DFT results

[LAK on r2SCAN geometries] a-InGaZnO (In:Ga:Zn = 1:3:2), O atom (bonded to 1 In, 1 Ga and 2 Zn; 2.69 Å from the defect) at an O vacancy (charge +2; the missing O was bonded to 1 In and 2 Ga; nearest metals Ga at 2.2 Å, In at 2.6 Å, Ga at 3.0 Å, Zn at 3.4 Å and In at 3.5 Å) (remark: such values missed their lab check; a learned potential made the glass; includes a lasting rearrangement of the glass): quadrupole coupling C_Q of ¹⁷O = -3.01 MHz